DFT results

1. Al$_{2}$GaP$_{3}$ (space group Cc, No. 9), point defect V$_\text{Al}$, 4a (0.5, 0.08, 0.5): r2SCAN with HSE06 band edges (remark: further charges may be stable) 0–0 transition energy for hole capture starting from charge state -2 1.38 eV, structural relaxation energy after a defect of charge -2 captures a hole 0.19 eV, mean phonon energy of the q → q + 1 hole-capture transition with q = -2 30 meV, PL band maximum ħω_max for radiative capture of a VBM hole in charge state -2 1.19 eV, emission FWHM at 300 K for hole capture in charge state -2 0.25 eV
2. BaCr3(BO3)4 (space group R32): hybrid DFT (HSE06) theoretical band gap 0.20 eV